{"formula": "tetragonal Zr4O5N2", "sg": "I4cm", "xc": "HSE06 hybrid DFT", "calculated VBM–CBM gap [eV]": 3.6}
{"formula": "MgRuO4", "sg": "I41md", "xc": "r2SCAN meta-GGA", "remark": "the magnetic order is undecided", "magnetization M [μB per atom]": 0.3}
{"formula": "rhombohedral La2Ni3Ge", "sg": "R-3m", "xc": "r2SCAN meta-GGA", "ΔEf [eV atom⁻¹]": -0.4}
{"formula": "rhombohedral CdIn4As4S", "sg": "R3m", "xc": "HSE06 with spin-orbit coupling", "HSE06+SOC band gap [eV]": 0.35, "E_inv (HSE06, negative for inverted bands) [eV]": 0.35}
{"formula": "hexagonal BaGa(BO3)F2", "sg": "P63/m", "xc": "DD-r2SCANH with spin-orbit coupling", "minimum direct energy gap less the fundamental gap with the dielectric-dependent hybrid DD-r²SCANH [eV]": 0.39}
{"formula": "orthorhombic Tb3Ir3Ga8(013) surface", "sg": "Immm", "xc": "r2SCAN meta-GGA", "surface energy [J/m2]": 1.4}
{"formula": "tetragonal La2ScGe2", "sg": "P4/mbm", "case": "nonmagnetic calculation", "xc": "r2SCAN meta-GGA", "calculated density [g/cm3]": 5.93, "atomisation energy per atom [eV atom⁻¹]": 4.80, "DOS(EF) [per eV per atom]": 0.791}
{"formula": "Ge3Si", "sg": "P-4m2", "xc": "HSE06 hybrid DFT", "calculated VBM–CBM gap [eV]": 0.9}
{"formula": "tetragonal LiLuF4(100) surface", "xc": "r2SCAN meta-GGA", "surface energy [J/m2]": 0.7}
{"formula": "trigonal CuV2S4", "sg": "P3m1", "xc": "r2SCAN+rVV10", "interlayer sliding barrier [meV/Å^2]": 2.47, "sliding energy barrier (higher value if there are two interlayer gaps) [meV/Å^2]": 2.47}
{"formula": "Ca3Pt2Al", "sg": "Fd-3m", "xc": "r2SCAN meta-GGA", "calculated density [g/cm3]": 6.69, "signed distance to the hull of all other phases (positive above) [meV/atom]": 171, "atomisation energy per atom [eV atom⁻¹]": 4.30, "DOS(EF) [per eV per atom]": 0.47}
{"formula": "orthorhombic Hg2ZnS3", "sg": "Cmc21", "xc": "G0W0 with spin-orbit coupling", "calculated VBM–CBM gap [eV]": 1.2}
{"formula": "anti-Ruddlesden-Popper Sr4Sb2O", "xc": "r2SCAN+rVV10", "atomic volume [Å3/atom]": 30}
{"formula": "monoclinic Ca2HgSe3", "sg": "Cc", "xc": "r2SCAN meta-GGA", "r2SCAN-calculated ε_inf": 4.92}
{"formula": "L10 NbIr(101) surface", "xc": "r2SCAN+rVV10", "workfunction [eV]": 4.3}
{"formula": "rhombohedral RhSiS3", "sg": "R-3", "xc": "r2SCAN+rVV10", "exfoliation energy (E_exf) [meV/Å^2]": 21.7, "exfoliation energy E_exf (dispersion term omitted) [meV/Å^2]": 4.6}
{"formula": "monoclinic Cd2Sn2As3N", "sg": "C2", "xc": "r2SCAN+rVV10", "elongation of the equilibrium crystal shape": 1.05, "flatness of the crystal's equilibrium form": 1.032}
{"formula": "monoclinic K2TlGdI6", "sg": "C2", "xc": "HSE06 hybrid DFT", "calculated smallest direct gap [eV]": 4.16, "calculated band gap including spin-orbit coupling [eV]": 3.69}
{"formula": "monoclinic SrSiN2", "sg": "P21/c", "xc": "the study of doping limits (r2SCAN+rVV10, against HSE06's band edges)", "n-type doping limit below the conduction band minimum [eV]": 0.33, "EF − EV at the p-type doping limit [eV]": -0.01, "larger of the n-type and p-type doping limits [eV]": 0.33}
{"formula": "monoclinic CuAsO4(11-1) surface", "sg": "C2/c", "xc": "r2SCAN meta-GGA", "ionization energy [eV]": 8.3}
{"formula": "rhombohedral FeCo6", "sg": "R-3", "xc": "revTPSS", "maximum atomic magnetic moment μ_max [μ_B]": 2.61, "Js [T]": 1.99, "Fermi-level spin polarization magnitude [%]": 68, "FM stabilisation energy against the most favourable competing order [meV per magnetic atom]": 110}
{"formula": "triclinic La7HoAg8O16(123) surface", "sg": "P-1", "xc": "r2SCAN meta-GGA", "surface energy [J/m2]": 0.6}
{"formula": "monoclinic As2Te2S", "sg": "P21/c", "xc": "HSE06 hybrid DFT", "calculated smallest direct gap [eV]": 1.60}
{"formula": "tetragonal Cu2GaBS4", "sg": "I-4", "xc": "r2SCAN meta-GGA", "calculated VBM–CBM gap [eV]": 2.2}
{"formula": "monoclinic Mo2NiP(001) surface", "sg": "C2/m", "case": "nonmagnetic calculation", "xc": "r2SCAN meta-GGA", "surface energy [J/m2]": 2.3}
{"formula": "orthorhombic HfPtSi(112) surface", "sg": "Pnma", "xc": "GGA-PBEsol", "surface energy [J/m2]": 2.2}
{"formula": "ScAsSe", "sg": "P4/nmm", "xc": "HSE06 hybrid DFT", "calculated VBM–CBM gap [eV]": 0.0}
{"formula": "wolframite-type ScTaO4", "sg": "P2/c", "case": "N on O's site", "xc": "r2SCAN, against HSE06's band edges", "defect PL peak position [eV]": 2.39, "classical barrier for nonradiative carrier capture [eV]": 1.14}
{"formula": "beta-SrAl2O4", "sg": "P63", "case": "Mo at the Al position (MoAl)", "xc": "the study of a defect in HSE06 (with r2SCAN's lattice and size correction)", "donor ionisation energy EC − ED calculated with HSE06 [eV]": 1.48, "acceptor transition level of the defect above the valence band maximum (HSE06) [eV]": 5.24, "HSE06 depth of the defect's deepest level from the nearer band edge [eV]": 2.79}
{"formula": "tetragonal BaFe2Si2", "sg": "I4/mmm", "xc": "r2SCAN meta-GGA", "calculated density [g/cm3]": 4.99, "signed distance to the hull of all other phases (positive above) [meV/atom]": 139, "atomisation energy per atom [eV atom⁻¹]": 4.36, "DOS(EF) [per eV per atom]": 0.36}
{"formula": "hexagonal LaCu5Sn(0001) surface", "sg": "P63/mmc", "xc": "r2SCAN meta-GGA", "remark": "on (0001), next to Cu and Sn", "r2SCAN dissociative adsorption energy of H2 (adjacent fragments) [eV]": -0.29}
{"formula": "triclinic HfHg7As16", "sg": "P1", "xc": "r2SCAN+rVV10", "atomic volume [Å3/atom]": 24}